Calculated properties

| formula | symmetry | case | method | remark | γ_surf [J/m2] |
|---|---|---|---|---|---|
| SrBe2PAs | I4mm | (100) surface, 3.7 Å film | hybrid DFT (HSE06) | doubtful: it includes the strain energy of another functional's geometry | 0.58 |
| yttrium platinum germanide (YPt₂Ge) | P6₃/mmc | (11-20) surface plane, 10.8 Å film | vdW-DF3-opt1 | doubtful: it includes the strain energy of another functional's geometry | 1.48 |
| GaAlCl₄ (gallium(I) tetrachloroaluminate) | P2₁/c | (001) surface plane, 9.4 Å film | vdW-DF3-opt2 | doubtful: it includes the strain energy of another functional's geometry | 0.15 |
| CaSn2S5 | P-1 | (110) surface, 7.7 Å film | vdW-DF | doubtful: it includes the strain energy of another functional's geometry | 0.22 |
| MnFe5Al6 | Cmmm | (010) surface, 6.1 Å film | SevenNet-0 (machine-learned potential) | - | 1.69 |
| zirconium molybdenum germanide (Zr₂MoGe₂) | P4/mbm | (100) surface plane, 10.2 Å film | DFT (r2SCAN) | - | 2.36 |
| LiNbO3-type MgTiO3 | R3c | (11-20) surface, 10.1 Å film | LDA+U | - | 1.83 |
| wurtzite cadmium(II) selenide (10-10) surface | P6₃mc | 7.5 Å film | vdW-DF2 | doubtful: it includes the strain energy of another functional's geometry | 0.33 |
| IrPtSn4 | P4/mmm | (101) surface, 3.7 Å film | PET-MAD-S 1.6 (machine-learned potential) | - | 0.78 |
| Sr₂Pd intermetallic | Pnma | (001) surface plane, 19.3 Å film | PET-MAD-S 1.6 (machine-learned potential) | - | 0.47 |
| lanthanum gold arsenide (LaAuAs) | P6₃/mmc | (11-20) surface plane, 6.6 Å film | DFT (r2SCAN) | - | 0.87 |
| TlFeBr3 | Pnma | (001) surface, 15.1 Å film | optPBE-vdW | doubtful: it includes the strain energy of another functional's geometry | 0.24 |
| Sc4Pt2CuZn | R-3m | (11-20) surface, 9.2 Å film | hybrid DFT (HSE06) | doubtful: it includes the strain energy of another functional's geometry | 1.34 |
| tantalum tungsten carbide (Ta₆WC₇) | C2/m | (100) surface plane, 9.8 Å film | hybrid DFT (HSE06) | doubtful: it includes the strain energy of another functional's geometry | 2.26 |
| TaSn₂ intermetallic | I4/mcm | (101) surface plane, 10.8 Å film | hybrid DFT (HSE06) | doubtful: it includes the strain energy of another functional's geometry | 1.13 |
| MoCo3 | Pmmn | (001) surface, 8.8 Å film | DFT (PBEsol) | - | 3.15 |
| LaPTe (010) surface | Pnma | 6.0 Å film | optPBE-vdW | doubtful: it includes the strain energy of another functional's geometry | 0.98 |
| Al2BPAs2 | P3m1 | (11-20) surface, 5.6 Å film | hybrid DFT (HSE06) | doubtful: it includes the strain energy of another functional's geometry | 0.44 |
| yttrium tantalum germanide (YTaGe) | P4/nmm | (100) surface plane, 10.0 Å film | SevenNet-0 (machine-learned potential) | - | 1.41 |
| chromium manganese silicide (CrMn₂Si) | Fm-3m | (110) surface plane, 7.8 Å film | SevenNet-l3i5 (machine-learned potential) | - | 2.22 |
| TiAl (titanium monoaluminide) | Pmma | (010) surface plane, 9.7 Å film | mBEEF | doubtful: it includes the strain energy of another functional's geometry | 1.62 |
| FeCo₆Ga₃ intermetallic | P2₁/m | (010) surface plane, 8.0 Å film | vdW-DF-cx | doubtful: it includes the strain energy of another functional's geometry | 2.25 |
| Cd2HgSSe2 | P3m1 | (11-20) surface, 6.4 Å film | hybrid DFT (HSE06) | - | 0.30 |
| palladium aluminum silicide (PdAl₄Si) | R-3m | (11-20) surface plane, 6.3 Å film | DFT (PBEsol) | - | 1.16 |
| Sr₂AgAl intermetallic | P2₁/m | (010) surface plane, 9.3 Å film | r²SCAN+SOC | - | 0.66 |
| GaAl₂B₂As₅ (11-20) surface | R3m | 5.6 Å film | rev-vdW-DF2 | doubtful: it includes the strain energy of another functional's geometry | 0.76 |
| LuMn2Ge2 | I4/mmm | (100) surface, 3.8 Å film | PET-OMat-S (machine-learned potential) | - | 1.54 |
| Fe₂Co₂Ni intermetallic | R3m | (11-20) surface plane, 7.4 Å film | hybrid DFT (HSE06) | doubtful: it includes the strain energy of another functional's geometry | 1.78 |
| InGa₃N₃As (010) surface | Cm | 5.2 Å film | r²SCAN+D4 | - | 0.93 |
| Ag₂Cu₂TeO₆ (010) surface | C2/m | 8.8 Å film | DFT (r2SCAN) | not the ground state | 0.98 |
| TaPt₄ intermetallic | I4/m | (101) surface plane, 13.3 Å film | HISS | doubtful: it includes the strain energy of another functional's geometry | 2.36 |
| La₃CSb (10-10) surface | P6₃/mmc | 12.1 Å film | DFT (PBEsol) | - | 0.65 |